We ran r2SCAN+rVV10 on the reaction O-H* + MoCl5 → O-MoCl4* + HCl at a full inhibitor layer of 1,3-diisopropylimidazol-2-ylidene (bound by IiPr + H* → C9H17N2*; 0.7 per nm²) on OH-terminated amorphous SiO2 (4.1 OH nm⁻²) (1.45 nm² supercell) (remark: an unconfirmed saddle; one patch of a glass that a learned potential made; the slab has a lower form) and found that its reacting H···Cl separation at the transition state is 1.60 Å, its reacting Mo···O separation at the transition state is 2.09 Å, its reacting O-H distance at the transition state, shortest of 3 is 1.06 Å, its longest of the 3 reacting O–H distances at the transition state is 1.47 Å and its reacting Mo···Cl separation at the transition state is 2.72 Å.